Computed values

CoMn<sub>3</sub>O<sub>8</sub> (R-3m, no. 166)
functional: r2SCAN+U shifted to the HSE06 gap
n(E ⊥ c) at 589 nm: 2.74
refractive index for 589 nm light polarised parallel to the c-axis: 2.89

Na<sub>2</sub>CeBiSe<sub>4</sub> (P2/m, no. 10)
functional: r2SCAN+rVV10 shifted to the HSE06 gap
n(589 nm) nearly ⊥ ab: 2.47
refractive index at 589 nm in a direction 4° from the a axis: 2.62
n (E ∥ b, λ = 589 nm): 2.67